the reaction CH2CHO* → CH2CH* + O* on Mo(110) by rev-vdW-DF2 (remark: not checked against measurements) -> reaction energy (each species adsorbed separately) -1.64 eV